transition-state theory on ωB97M-V//PBE0-D3(BJ) run on the gas-phase reaction AlEt3 + H2S → AlEt2(SH) + C2H6 (remark: not checked against measurements; the barrier from the reactants' complex may be much higher) finished: log10 of the pseudo-first-order rate coefficient (s⁻¹) at 200 °C under 100 Pa of the co-reactant = 0.2, log10 of the pseudo-first-order rate coefficient (s⁻¹) at 300 °C under 100 Pa of the co-reactant = 0.6, log10 of the pseudo-first-order rate coefficient (s⁻¹) at 400 °C under 100 Pa of the co-reactant = 0.9
transition-state theory on CCSD(T)//PBE0-D3(BJ) run on the gas-phase reaction SiMe3(NEt2) + H2O → SiMe3(OH) + HNEt2 (remark: not checked against measurements; the barrier from the reactants' complex may be much higher) finished: log10 of the pseudo-first-order rate coefficient (s⁻¹) at 200 °C under 100 Pa of the co-reactant = -8.3, log10 of the pseudo-first-order rate coefficient (s⁻¹) at 300 °C under 100 Pa of the co-reactant = -6.5, log10 of the pseudo-first-order rate coefficient (s⁻¹) at 400 °C under 100 Pa of the co-reactant = -5.3
transition-state theory on PBE0-D3(BJ) run on gas-phase reaction Sn(OEt)4 + HF → SnF(OEt)3 + EtOH (remark: not checked against measurements; the saddle lies below the separated products; the reactants first form a complex; the barrier from the reactants' complex may be much higher) finished: log10 of the pseudo-first-order rate coefficient (s⁻¹) at 200 °C under 100 Pa of the co-reactant = 6.2, log10 of the pseudo-first-order rate coefficient (s⁻¹) at 300 °C under 100 Pa of the co-reactant = 5.6, log10 of the pseudo-first-order rate coefficient (s⁻¹) at 400 °C under 100 Pa of the co-reactant = 5.1
transition-state theory on r2SCAN-D4//PBE0-D3(BJ) run on gas-phase reaction SiMe3Cl + NH3 → SiMe2Cl(NH2) + CH4 (remark: not checked against measurements; the barrier from the reactants' complex may be much higher) finished: log10 of the pseudo-first-order rate coefficient (s⁻¹) at 200 °C under 100 Pa of the co-reactant = -21.0, log10 of the pseudo-first-order rate coefficient (s⁻¹) at 300 °C under 100 Pa of the co-reactant = -16.9, log10 of the pseudo-first-order rate coefficient (s⁻¹) at 400 °C under 100 Pa of the co-reactant = -14.0